wolframite-type MnMoO₄ / r²SCAN+U, for its lowest face / surface energy γ 0.48 J m⁻² / ionisation energy (IE) for this crystal face 6.06 eV
In₂BiTe (R-3m, No. 166) / r²SCAN+rVV10, for its lowest face / surface energy γ 0.39 J m⁻² / electron work function 4.35 eV